{"formula": "SiH3 on unpassivated CoSi2(111), Si-Co-Si trilayer-terminated", "case": "coverage 0.91 per nm², intact", "xc": "rev-vdW-DF2", "shortest bond from adsorbate Si to surface Co [Å]": 2.24}